DFT results

We ran WC on NiCo₃Si₄ [#146] (+3% biaxial strain in the (0001) plane, other dimensions held) and found that its mean density of states in a window of roughly ±0.2 eV centred on EF is 0.411 states/eV per atom, its strain energy is 30.59 meV per atom and its average in-plane normal stress (+ tensile, − compressive) is 13.99 GPa.

When ReMgSrBaO₆ [#216] (+1.5% uniaxial strain along [001]) is calculated with PW91, the net magnetization is 0.10 Bohr magnetons per atom.

We ran vdW-DF-cx on IrLaSi₃ [#107] (-1.5% biaxial strain in the (110) plane) and found that its mean density of states in a window of roughly ±0.2 eV centred on EF is 0.326 states/eV per atom, its strain energy is 6.130 meV per atom and its average in-plane normal stress (+ tensile, − compressive) is -3.659 GPa.

When VCoSi [Pnma] (+3.38% shear strain between [001] and [010]) is calculated with DFT-PBEsol, the mean density of states in a window of roughly ±0.4 eV centred on EF is 0.745 states/eV per atom, the strain energy is 5.455 meV per atom and the shear stress is 4.425 GPa.